Q: What does r2SCAN+rVV10 give for the (001) ZnN$_{4}$H$_{8}$Te surface in #4 (H-terminated, with H (out of HTe), NH (out of N$_{2}$H$_{3}$), N, a half-occupied layer of H, NH$_{2}$ (out of N$_{2}$H$_{3}$), H, Te (out of HTe) and Zn beneath, from the bulk band edges)?
A: The electron affinity (EA) is 0.89 eV.

Task: estimate the HSE06 result for the (101) RuRb$_{2}$O$_{4}$ surface in #62 (terminated by a half-occupied layer of O, with a half-occupied layer of O and RuO$_{2}$ beneath, from the bulk band edges).
Answer: electron affinity (EA) 3.14 eV